DFT results

compound; space group; case; theory; result
Ta2MoCo; P4/mmm; -; BEEF-vdW; "density of states within about 0.2 eV of the Fermi energy 0.815 states/eV per atom; mean Fermi velocity ⟨v_F⟩ 3.237 10⁵ m/s"
LuIn2Al; P4/mmm; -; HSE06; "density of states within about 0.2 eV of the Fermi energy 0.482 states/eV per atom; G_VRH 35.34 GPa; Hill Young's modulus E_H 89.55 GPa; C11 116.5 GPa; C12 37.68 GPa; C13 40.29 GPa"
TiAl3; Pmmm; -; HSEsol; density of states within about 0.2 eV of the Fermi energy 0.342 states/eV per atom
IrPt; R-3m; -; TM; "density of states within about 0.2 eV of the Fermi energy 1.306 states/eV per atom; mean Fermi velocity ⟨v_F⟩ 4.895 10⁵ m/s; direction-averaged Drude plasma frequency 8.484 eV; unscreened plasma energy in the basal plane 8.249 eV; intraband plasma energy for polarisation parallel to the c axis 8.937 eV; directionally averaged resistivity–mean free path product 4.246 10⁻¹⁶ Ω m²"
BaSrCu4; Immm; -; r2SCAN+rVV10; density of states within about 0.2 eV of the Fermi energy 0.391 states/eV per atom
HfNb2CN2; Immm; on the lattice of HfZr2CN2; r²SCAN; "density of states within about 0.2 eV of the Fermi energy 0.316 states/eV per atom; direction-averaged Drude plasma frequency 5.466 eV; directionally averaged resistivity–mean free path product 12.08 10⁻¹⁶ Ω m²"
BaLaZn2Ga2; P-3m1; -; vdW-DF; density of states within about 0.2 eV of the Fermi energy 0.475 states/eV per atom
TiTa2W3; P2/m; -; r²SCAN; "density of states within about 0.2 eV of the Fermi energy 0.895 states/eV per atom; direction-averaged Drude plasma frequency 6.236 eV; directionally averaged resistivity–mean free path product 7.744 10⁻¹⁶ Ω m²"